First-principles data

r²SCAN gives monoclinic Gd4O4Se4V (space group No. 12) a hole effective mass at 9° from the normal to the bc plane of 1.7 m_e, a mh* along b of 2.1 m_e and a hole band mass in a direction inclined at 9° to [001] of 9.0 m_e.